Calculated properties

Crystal & Space group & Case & Functional & Remark & Result & experiment \\
\hline
Ag2TaNbO6 & Amm2 & - & PBEsol & - & formation energy -1.87 eV/atom & - \\
Cs$_4$V$_2$S$_5$ & #8 & - & PET-OMat-S (machine-learned potential) & - & formation energy -0.92 eV/atom & - \\
Cd4HfSnO8 & P2/m & +0.5% biaxial strain in the (010) plane & PBEsol & doubtful & hole mass (harmonic mean over directions) 1.649 m_e & - \\
rock-salt CeO & - & -1.5% biaxial strain in the (111) plane & PBEsol & - & volume 14.6 Å³/atom & - \\
MgInAlO4 & R3m & +2.4% uniaxial strain along [0001], other dimensions held & PBEsol & - & hole mass (harmonic mean over directions) 2.485 m_e; energy relative to the unstrained cell 4.839 meV/atom; uniaxial stress, positive in tension 6.057 GPa & - \\
CoRu & #166 & - & SCAN & not the ground state; doubtful & spin polarisation near the Fermi level -1.68 %; largest spin moment on one atom 1.849 μB & - \\
hcp Co & - & +0.8% biaxial strain in the (0001) plane & PBE & - & strain normal to the (0001) plane -0.419 % & - \\
HfTiV4H8 & I-4 & at 4 GPa & r2SCAN & - & lattice constant a 5.256 Å; lattice constant c 7.725 Å; density 6.820 g/cm³; mean distance to the nearest neighbour 1.805 Å; shortest distance from Hf to its first shell of neighbours 2.003 Å; longest distance from Hf to its first shell of neighbours 2.022 Å & - \\
Ba2YNbO6 & Fm-3m & +1.5% biaxial strain in the (001) plane, other dimensions held & r2SCAN & doubtful & hole mass (harmonic mean over directions) 1.485 m_e & - \\
TaO$_2$F & #123 & - & PBEsol & - & volume 15.2 Å³/atom & - \\
SnO & #31 & - & HSE03 & - & computed band gap 1.95 eV & SnO (P4/nmm): band gap 0.7 eV (indirect, optical absorption) \\
As$_2$Te$_3$ & #12 & - & revPBE+D3(BJ) & - & lowest optical phonon at the zone centre (negative if imaginary) 49.27 cm⁻¹ & - \\
calcite CaCO$_3$ & - & +2.25% shear strain between [1-100] and [0001] & HSE06@PBE & - & computed smallest direct gap 7.372 eV & - \\
Mg$_5$HgSTe$_5$ & #8 & - & PBEsol & doubtful & hole mass (harmonic mean over directions) 0.772 m_e & - \\
BaCd$_4$La & #216 & +1.5% uniaxial strain along [001] & PET-OMAD-S (machine-learned potential) & - & energy relative to the unstrained cell 0.897 meV/atom; uniaxial stress, positive in tension 0.723 GPa & - \\
AuCuSn$_2$ & #164 & +2% biaxial strain in the (0001) plane & RPBE & - & density of states within about 0.4 eV of the Fermi level 0.373 states/eV per atom; energy relative to the unstrained cell 6.632 meV/atom; mean in-plane stress, positive in tension 2.264 GPa & - \\
Sc2In3Ga3O12 & R3 & - & MACE-MPA-0 (machine-learned potential) & - & elastic constant C44 61.53 GPa; Poisson's ratio (Hill average) 0.318; longitudinal speed of sound in a polycrystal 6.470 km/s; transverse speed of sound in a polycrystal 3.345 km/s; elastic Debye temperature 491.6 K & - \\
LuY & #187 & - & LDA & - & density of states within about 0.2 eV of the Fermi level 1.740 states/eV per atom; mean Fermi velocity 3.046 10⁵ m/s & - \\
spinel Y2CdS4 & Fd-3m & at 1 GPa & PBE0@PBE & - & computed band gap 2.82 eV & - \\
Li$_2$Pt$_4$BiAsO$_8$ & #99 & - & SevenNet-0 (machine-learned potential) & - & volume 13.2 Å³/atom & - \\
Ni$_3$Ag$_3$In$_2$ & #6 & - & PET-OMat-S (machine-learned potential) & - & bulk modulus 109 GPa & - \\
ZrSe$_2$ & - & two-dimensional (2D) nanosheet & HSE06 & - & computed smallest direct gap 1.854 eV & - \\
TiTaVSi6 & P2 & -2% biaxial strain in the (001) plane & r2SCAN & - & density of states within about 0.2 eV of the Fermi level 0.257 states/eV per atom; energy relative to the unstrained cell 16.62 meV/atom; mean in-plane stress, positive in tension -9.997 GPa & - \\
ordered AlSe$_{0.625}$S$_{0.375}$ & #6 & +1.6% biaxial strain in the (001) plane & PBE+D3 & - & computed smallest direct gap 1.076 eV & - \\
zinc-blende InP & #216 & +1% biaxial strain in the (001) plane & GW (G0W0 from PBEsol) & - & computed smallest direct gap 1.054 eV & unstrained InP (zincblende, F-43m): band gap 1.34 eV (300 K, direct) \\
Sc3InN4 & C2/m & C2/m order with 46% unlike pairs & PBEsol & - & formation energy -1.49 eV/atom & - \\
WVO$_4$ & #14 & - & PET-OMat-S (machine-learned potential) & - & lowest optical phonon at the zone centre (negative if imaginary) 123.2 cm⁻¹ & - \\
IrO2 & P42/mnm & -1.5% biaxial strain in the (001) plane & PBEsol & - & density of states within about 0.2 eV of the Fermi level 0.459 states/eV per atom; energy relative to the unstrained cell 7.863 meV/atom; mean in-plane stress, positive in tension -7.666 GPa & - \\
Sc$_2$GaAlO$_6$ & #146 & - & PBEsol & without LO-TO splitting & highest zone-center phonon 664 cm-1 & - \\
beta-MoGe$_2$ & #139 & -0.5% biaxial strain in the (001) plane & PBE & without LO-TO splitting & highest zone-center phonon 258 cm-1 & - \\
ordered Cr$_2$S$_{1.5}$Se$_{1.5}$ & #146 & - & r2SCAN & - & magnetic moment 0.00 μB/atom & - \\
CdGeAs$_2$ & #38 & - & PBE & - & density 5.176 g/cm³; mean distance to the nearest neighbour 2.518 Å; lattice constant a 8.482 Å; lattice constant b 8.387 Å; lattice constant c 12.08 Å & CdGeAs2 (amorphous): density 5.35 g/cm³ (298 K) \\